Simulation summary

cyclopentadienyl formation via cyclo[CH(SiCl3)CHCHCHCH]* → C5H5* + SiCl3* on MnP-type RhSi(011) with Si termination (lattice constants b < a < c) by optB88-vdW//rev-vdW-DF2 (remark: not checked against measurements) → reaction energy with each species adsorbed separately -0.31 eV
gas-phase reaction VCl3(NiPr2) → VCl3 + NiPr2 by a collision-limit estimate on PBE0-D3(BJ) (remark: not checked against measurements) → log10 of the upper-bound first-order rate constant (s⁻¹) in the high-pressure limit at 200 °C -8.6, log10 of the upper-bound first-order rate constant (s⁻¹) in the high-pressure limit at 300 °C -3.6, log10 of the upper-bound first-order rate constant (s⁻¹) in the high-pressure limit at 400 °C -0.1
an isolated pair of neutral Ba and La atoms, lowest electronic state found, classical scattering by the repulsive part of the potential, Ba striking La at rest, by laboratory energy by scalar-relativistic r²SCAN (remark: not checked against measurements) → elastic stopping cross section at 199 eV 665 eV Å², elastic stopping cross section at 597 eV 1210 eV Å², elastic stopping cross section at 1989 eV 2160 eV Å², elastic stopping cross section at 5966 eV 3430 eV Å²
Janus WSSe (Se-W-S from bottom to top) on monolayer MoSe2 with AbA BaB stacking, stacking order: bottom → top, anions: uppercase, in-plane lattices: strained to match by HSE06 on r²SCAN+rVV10 geometries (remark: not checked against measurements) → E_VBM(Γ) − E_vac (top side) -6.064 eV, contribution of layer 1 from the bottom to the valence band maximum 15 %, contribution of layer 2 from the bottom to the valence band maximum 85 %, CB edge position (0.55 of the way from the zone centre to K) vs. top vacuum level -4.373 eV, wavefunction weight on layer 1 from the bottom at the conduction band edge E_c 83 %, wavefunction weight on layer 2 from the bottom at the conduction band edge E_c 17 %
InGaZnO4 in P2/m, vacant O site adjacent to Si on the Ga site, ordered cations, at the O site with nearest neighbours 1 Ga + 3 In (d_avg = 2.15 Å), spin moment 0 μB in the +3 charge state and 1 μB in the +2 charge state by HSE (remark: one charge is never the lowest (negative U); the pair isn't bound at some charges; such values missed their lab check) → reorganisation energy λ for q = +3, starting at the q = +2 equilibrium geometry 0.92 eV, Huang-Rhys parameter for charge state +3, from the relaxed geometry of charge state +2 34, effective phonon frequency ħΩ for charge state +3 in the +3/+2 configuration coordinate diagram 22 meV, effective phonon frequency ħΩ for charge state +2 in the +3/+2 configuration coordinate diagram 18 meV, emission linewidth at 0 K for hole capture by the +2 charge state 0.45 eV
amorphous Al2O3 with 7.2 OH per 100 Å² of surface, reaction O-H* + MoO2Cl2 → O-MoO2Cl* + HCl at a full inhibitor layer of hexanethiol (bound by HexSH + OH* → C6H13S* + H2O; 4.5 per nm²), less one molecule per cell,, in-plane cell area 1.11 nm² by HSE06-D3(BJ)//r²SCAN+rVV10 (remark: not checked against measurements; from a constrained structure, not a true saddle; one patch of a glass that a learned potential made; the slab has a lower form) → E_TS relative to the separated reactants 0.24 eV, activation barrier relative to the adsorbed state 0.90 eV
bare W(110), reaction Ta(NtBu)(NMe2)3 → Ta(NtBu)(NMe2)2* + NMe2* (Ta(NtBu)(NMe2)3 = (tert-butylimido)tris(dimethylamido)tantalum) at a full inhibitor layer of aniline (bound by aniline → C6H6N* + ½ H2; 2.0 per nm²), 1.48 nm² cell, gas at 10 Pa by transition-state theory on r²SCAN+rVV10 (remark: not checked against measurements; the product can fall back, so it assumes a further step that takes 1 s; with estimated vibrations) → base-10 logarithm of the per-site net rate in s⁻¹ at 150 °C, assuming no competing reactions -2.8, base-10 logarithm of the per-site net rate in s⁻¹ at 250 °C, assuming no competing reactions -5.9, base-10 logarithm of the per-site net rate in s⁻¹ at 350 °C, assuming no competing reactions -8.0
H interstitial near Si3N4 on both polar faces of GaN, inside the a-Si3N4 film, 1.8 Å from its boundary with nitrogen-face GaN(000-1) (interface no. 2), bonding partners 1 N at net charge +1, 1 Si at net charge -1 by HISS (remark: one site in one model; one charge is only metastable; the H stays a proton, with its electrons on the stack's own atoms; the same calculation in HSE06 missed its lab check) → thermodynamic charge-state transition energy (+1/0) from the valence band top of GaN 4.29 eV
LaPd2Al3 in P6/mmm, r2SCAN structure by HSE → a-axis ρ₀λ figure of merit in the constant-mean-free-path approximation 10.8 ×10⁻¹⁶ Ω m², resistivity–mean free path product for transport along c, constant-λ approximation 15.5 ×10⁻¹⁶ Ω m², resistivity-mean free path product ρλ in the constant-λ approximation (from the orientationally averaged conductivity) 12.0 ×10⁻¹⁶ Ω m²
Al(N(CH3)2)(Me-amd) adsorbed on Al/Ir-terminated IrAl(110), Me-amd: N,N'-dimethylacetamidinate by RPBE//rev-vdW-DF2 (remark: the same calculation in rev-vdW-DF2 missed its lab check) → formation energy referenced to solid Al and gas-phase CH4, NH3 and H2 5.10 eV
monoclinic (P21/c) ZrO2 with Ti on 9.38% of the cation sites, stress-free, one quasi-random Zr29Ti3O64 cell by HSE06 on r²SCAN+rVV10 geometries (remark: not checked against measurements) → calculated band gap E_g (counting any defect levels) 4.6 eV
4H-SiC(0001), with one OH on each top Si atom, C atom (bonded to 2 H, C and Al; one of 3 alike) of intact adsorbed AlEt3, coverage 1.02 per nm² by r²SCAN+rVV10 (remark: an idealized termination) → bonded C–H distance 1.10 Å, r(C-C) 1.54 Å, bonded C–Al distance 1.99 Å, perpendicular height above the outermost heavy atom of the adsorbate-free substrate 2.7 Å
rutile TiO2 supercell (8 formula units) with 2 Y and 1 Mo substituting for Ti atoms, minimum-energy arrangement among those tried, cell and ions relaxed to zero stress, Imm2, a ≤ b along the undistorted rutile axes by LDA (remark: not checked against measurements; undoped rutile TiO2 comes out much too soft; includes local shifts around the defects) → polar displacement parallel to a averaged over titanium sites 0.038 Å, mean Ti polar displacement ⟨u_b⟩ 0.038 Å, mean Ti polar displacement along the c axis 0.000 Å
excess Ru atom in non-crystalline InGaZnO4, charge state +4, averaged over the lowest-energy site in each cell by r²SCAN (remark: a learned potential made the glass) → Bader partial charge of ruthenium 1.84 e, total magnetisation 2 μ_B
BCl(NH2)⁻ formation by electron attachment to gas-phase BCl2(NH2) with loss of a neutral chlorine atom by ωB97M-V//ωB97X-D3(BJ) (remark: not checked against measurements) → 0 K thermochemical threshold energy 4.51 eV
H-terminated Si(111) (one H per surface Si atom), etch step (*Si)3Si• + F2(g) → (*Si)3SiF + F(g) (the dangling bond taking F from F2), A_cell = 1.15 nm² by r²SCAN+rVV10 (remark: this method missed its lab check on barriers; no saddle was found; other bonds change too; semilocal DFT tends to lower or remove radicals' barriers) → effective activation energy E_a,eff (largest rise from any state to any subsequent state, desorption included) 3.27 eV
the gas-phase reaction W(NtBu)2(NH2)2 → W(NtBu)2(NH2) + NH2 by a collision-limit estimate on r²SCAN-D4//PBE0-D3(BJ) (remark: not checked against measurements) → log10 of the upper-bound first-order rate constant (s⁻¹) in the high-pressure limit at 200 °C -24.0, log10 of the upper-bound first-order rate constant (s⁻¹) in the high-pressure limit at 300 °C -16.6, log10 of the upper-bound first-order rate constant (s⁻¹) in the high-pressure limit at 400 °C -11.4
isolated neutral Se–W diatomic system, lowest-energy state found, classical scattering from the repulsive branch, as a function of c.m. collision energy by scalar-relativistic CCSD(T) (remark: not checked against measurements; less sure, as one determinant describes the pair poorly) → momentum-transport cross section for collisions at 100 eV 4.79 Å², momentum-transport cross section for collisions at 300 eV 3.06 Å², momentum-transport cross section for collisions at 1000 eV 1.72 Å²
Al(N(CH3)2)2Br → Al(N(CH3)2)2 + Br (all species adsorbed, Al3Ta(110), Al termination) by optB88-vdW//rev-vdW-DF2 (remark: this method puts whole depositions too far uphill) → reaction energy with each species adsorbed separately 0.60 eV
octafluorocyclobutane adsorbed on bare bixbyite Y2O3(111), adsorbed without dissociation, 0.52/nm² by ωB97M-V//r²SCAN+rVV10 (remark: not checked against measurements) → adsorption energy, negative when adsorption is favourable -0.69 eV
an isolated pair of neutral Mg and Cu atoms, lowest electronic state found, classical scattering by the repulsive part of the potential, by centre-of-mass energy by scalar-relativistic r²SCAN (remark: not checked against measurements) → momentum-transport cross section for collisions at 100 eV 2.81 Å², momentum-transport cross section for collisions at 300 eV 1.67 Å², momentum-transport cross section for collisions at 1000 eV 0.800 Å², momentum-transport cross section for collisions at 3000 eV 0.367 Å²
(100) HfF4, reaction Hf(NH3)* + 4 F* → Hf vacancy + HfF4(NH3)(g) at a top Hf atom (originally bonded to 6 F), 1.52 nm² slab cell by RPBE//r²SCAN+rVV10 (remark: not checked against measurements) → E_des of the etch product 0.96 eV
amorphous Ga-Zn oxide (Ga:Zn = 1:2), Zn atom (with a share of the trapped electrons; neighbours O at 1.98, 2.04 and 2.05 Å; nearest metal Ga at 2.38 Å; 3.55 Å from the defect) at interstitial H (charge -1; as a hydroxyl; nearest metals Zn at 2.4 Å, Ga at 2.5 Å, Zn at 2.5 Å, Zn at 2.5 Å and Ga at 3.0 Å) by HSE06 ΔSCF on r²SCAN geometries (remark: not checked against measurements; a learned potential made the glass; metals trap two of the electrons, and in HSE06 such forms are almost never as stable as charge +1; without the cell's charged background, about 0.2 eV higher per unit of positive charge) → Zn 2p XPS binding energy shift vs. the mean over Zn atoms in the defect-free film -0.56 eV
gaseous OsCl⁺, quintet, cation of: osmium monochloride by ωB97X-D3(BJ) → net Hirshfeld charge on the Os atom 0.88 e, net Hirshfeld charge on the Cl atom 0.12 e, Hirshfeld spin population on the Os atom 3.60, Hirshfeld spin population on the Cl atom 0.40